At the DFT (PBE) level, VPtSSe3 (P3m1) (-4.5% (0001) biaxial strain) shows a total magnetic moment per atom of 0.18 Bohr magnetons per atom. According to WC, VGa3 (Pm-3n) (at p = 10 GPa) (remark: not the ground state) has a total magnetic moment per atom of 0.12 Bohr magnetons per atom. At the r2SCAN meta-GGA level, LiErSe2 (R-3m) shows a total magnetic moment per atom of 0.75 Bohr magnetons per atom. At the DFT (PBE) level, LuFe2Ga2Al (P6/mmm) shows a total magnetic moment per atom of 0.51 Bohr magnetons per atom.